Computed values

SiC (carborundum) (F-43m), twinned slab bounded by two (111) twin boundaries three interplanar spacings apart, both interfaces combined, period 53 Å; HSE06 on r2SCAN geometries (remark: not checked against measurements; a shift away from the gap comes only from the repetition; not converged with the faults' spacing); computed BGN 0.016 eV; ΔEv relative to the perfect crystal 0.055 eV; conduction-band-edge shift with respect to the defect-free crystal, ΔE_CBM 0.039 eV
CdS (P63mc), inversion domain boundary of the type IDB* on (10-10), under 3% compressive strain along the plane's normal, counting the work against that constant stress, repeated every 28 Å; TASK on r2SCAN geometries (remark: not checked against measurements; a shift away from the gap comes only from the repetition); computed BGN -0.024 eV; ΔEv relative to the perfect crystal 0.004 eV; conduction-band-edge shift with respect to the defect-free crystal, ΔE_CBM 0.027 eV
InAs (indium monoarsenide) (F-43m), (111) ISF, image separation of 49 Å; r2SCAN (remark: not checked against measurements; a shift away from the gap comes only from the repetition); computed BGN -0.003 eV; ΔEv relative to the perfect crystal 0.009 eV; conduction-band-edge shift with respect to the defect-free crystal, ΔE_CBM 0.012 eV
InP (indium monophosphide) (F-43m), twinned slab bounded by two (111) twin boundaries three interplanar spacings apart, both interfaces combined, period 51 Å; r2SCAN (remark: not checked against measurements; a shift away from the gap comes only from the repetition); computed BGN -0.005 eV; ΔEv relative to the perfect crystal 0.008 eV; conduction-band-edge shift with respect to the defect-free crystal, ΔE_CBM 0.013 eV
GaN (P63mc), I1 stacking fault on (0001), under 3% tensile strain along the plane's normal, counting the work against that constant stress, repeated every 51 Å; r2SCAN (remark: not checked against measurements); computed BGN 0.017 eV; ΔEv relative to the perfect crystal 0.007 eV; conduction-band-edge shift with respect to the defect-free crystal, ΔE_CBM -0.009 eV
AlSb (aluminium antimonide) (F-43m), APB on (110), laterally displaced from the ideal geometry, in-plane biaxial strain ε = −2%, periodic faults 31 Å apart; TASK on r2SCAN geometries (remark: not checked against measurements); computed BGN 0.296 eV; ΔEv relative to the perfect crystal 0.188 eV; conduction-band-edge shift with respect to the defect-free crystal, ΔE_CBM -0.108 eV
ZnS (zinc monosulfide) (F-43m), APB on (110), one fault every 32 Å, translated parallel to the plane from the ideal position, stretched 3% perpendicular to it at constant stress, mechanical work included; TASK on r2SCAN geometries (remark: not checked against measurements); computed BGN 2.219 eV; ΔEv relative to the perfect crystal 1.193 eV; conduction-band-edge shift with respect to the defect-free crystal, ΔE_CBM -1.027 eV